DFT results

zinc-blende GeSi (F4̄3m, #216), indium at the silicon position, each chemical potential set to the energy per atom of the pure element; r2SCAN with HSE06 band edges (remark: not checked against measurements); formation energy with Fermi level in mid gap: 0.75 eV; most stable charge with Fermi level in mid gap: -1 e
Si-Si oxidation in the Si(SiH₃)₃-SiH₃ silicon cluster model by H₂O₂(aq), 1 M etchant, +3 explicit H2O, multi-step oxidation; LC-ωPBE-D3(BJ)/SMD//B3LYP-D4 (remark: this method missed its lab check; the change with temperature is unreliable); log10 of the Eyring rate per bond in s⁻¹ (80 °C, 1 mol/L of etchant): -10.7
LaNb₂O₇Rb₂ (Cmcm, #63), DFT structure at the r2SCAN level, a axis longest and c shortest; r2SCAN + Boltzmann transport with a constant mean free path (remark: this method missed its lab check; the mean Hall coefficient's sign depends on the scattering that is assumed; may not be converged; so anisotropic that a polycrystal's value can lie far from the mean; numerically unsure, as it hardly conducts in one direction); ordinary weak-field Hall coefficient at 295 K (negative if electron-like) (field along a): -11.4 ×10⁻¹⁰ m³/C; ordinary weak-field Hall coefficient at 295 K (negative if electron-like) (field along b): -8.94 ×10⁻¹⁰ m³/C; ordinary weak-field Hall coefficient at 295 K (negative if electron-like) (field along c): -8.84 ×10⁻¹⁰ m³/C; ordinary weak-field Hall coefficient at 295 K (negative if electron-like) (averaged over directions): -9.71 ×10⁻¹⁰ m³/C
dissociative electron ionisation of an isolated ScCl₂(SH) molecule into ScCl₂⁺, neutral SH and 2 outgoing electrons; ωB97M-V//ωB97X-D3(BJ) (remark: not checked against measurements); thermochemical threshold energy at 0 K: 11.04 eV
near-interface trivalent silicon (two N back bonds, one O back bond), Si₂N₂O on Si(001), 3.4 Å into the amorphous Si2N2O from interface 2, total charge 0, reaction: Si-H + HF → Si-F + H2; r²SCAN (remark: one path at one site in one model; the reactants have a lower arrangement; only H's modes are counted; not checked against measurements); zero-point correction to the forward barrier (with hydrogen): -0.123 eV; zero-point correction to the forward barrier (with deuterium): -0.087 eV; zero-point correction to the reverse barrier (with hydrogen): 0.060 eV; zero-point correction to the reverse barrier (with deuterium): 0.043 eV; zero-point correction to the reaction energy (with hydrogen): -0.184 eV; zero-point correction to the reaction energy (with deuterium): -0.130 eV
crystalline Sn₂F₄, molecules joined by long bonds, space group C2/c, 4 formula units per primitive cell; PBE0-D4//rev-vdW-DF2 (remark: the same calculation in rev-vdW-DF2 missed its lab check on differences between like compounds; melting and decomposition are ignored); log10 of the vapor pressure in Pa (25 °C): -15.7; log10 of the vapor pressure in Pa (350 °C): -0.1; log10 of the vapor pressure in Pa (400 °C): 0.9; log10 of the vapor pressure in Pa (450 °C): 1.8; sublimation temperature at a vapor pressure of 1 Torr: 740 K
the gas-phase dissociative electron attachment e⁻ + MgMe → Mg + CH3⁻; PBE0-D3(BJ)//ωB97X-D3(BJ) (remark: not checked against measurements); thermochemical threshold energy at 0 K: 1.19 eV
the reaction CCHOH* → CCHO* + H* on Ru(0001); rev-vdW-DF2; O-H distance in the transition state (breaking bond): 1.46 Å; magnitude of the transition state's imaginary frequency (rigid slab): 1158 cm-1; net Bader charge on the adsorbate in the transition state: -0.55 e; zero-point correction to the forward barrier: -0.21 eV
an isolated pair of neutral Ga and Hg atoms, lowest electronic state found, relative to the separate atoms; scalar-relativistic CCSD(T) (remark: not checked against measurements); interaction energy (2.4 Å apart): 0.137 eV; interaction energy (2.6 Å apart): -0.099 eV
wurtzite GaN, nitrogen monovacancy, lowest-energy structure taken separately for each charge; DD-r2SCAN (remark: not checked against measurements); lowest principal value of the elastic dipole (positive if it expands the crystal) (charge +3, Fermi level at the valence band top): 8.2 eV; middle principal value of the elastic dipole (positive if it expands the crystal) (charge +3, Fermi level at the valence band top): 19.1 eV; highest principal value of the elastic dipole (positive if it expands the crystal) (charge +3, Fermi level at the valence band top): 19.1 eV
regular Si-Si bond with added H near the interface of nitrided SiO2 on Si(001), in the silicon, 1.2 Å away from interface 1; TASK (remark: one site in one model; the same calculation in HSE06 missed its lab check); transition level above valence band of Si (+1/-1): 0.61 eV
H interstitial in amorphous In-Ga-Zn-O (In:Ga:Zn = 1:3:2), in charge state -1, bonded as H–O(Ga)2 with O–Ga distances 1.90, 1.96 Å, next O 1.69 Å from H; r²SCAN (remark: a learned potential made the glass; this method's wavenumbers just missed their lab check); harmonic O-H stretch wavenumber: 3180 cm-1; O-H bond length: 0.991 Å; Bader charge of H: 0.63 e